Computed values

We ran vdW-DF-cx on ScAsS3 (R-3) and found that its total magnetic moment per atom is 0.00 μB/atom.

We ran DFT (PBEsol) on orthorhombic CaBC5 (Amm2) and found that its total magnetic moment per atom is 0.00 μB/atom.

We ran r2SCAN meta-GGA on half-Heusler NbCoGe and found that its total magnetic moment per atom is 0.00 μB/atom.

We ran r2SCAN meta-GGA on NaSrCdAlS4 (Pc) and found that its total magnetic moment per atom is 0.00 μB/atom.

We ran HSE06+D3 on tetragonal SrZnTe2 (I-42d) and found that its total magnetic moment per atom is 0.00 μB/atom.

We ran HSE06 hybrid DFT on rhombohedral Ba3LaBi3 (R3c) and found that its total magnetic moment per atom is 0.00 μB/atom.

We ran r2SCAN+rVV10 on Cs3AsTe3 (P21/c) and found that its total magnetic moment per atom is 0.00 μB/atom.

When hexagonal lithium borocarbide (P63/mmc) is calculated with r2SCAN+rVV10, the total magnetic moment per atom is 0.00 μB/atom.

When AlB2-type scandium diboride is calculated with r2SCAN meta-GGA, the total magnetic moment per atom is 0.00 μB/atom.

We ran r2SCAN meta-GGA on GeSiC2 (P-4m2) and found that its total magnetic moment per atom is 0.00 μB/atom.

We ran r2SCAN meta-GGA on hexagonal SrWSiN4 (P63) and found that its total magnetic moment per atom is 0.00 μB/atom.

We ran r2SCAN meta-GGA on hexagonal TiPdSn (P63mc) and found that its total magnetic moment per atom is 0.00 μB/atom.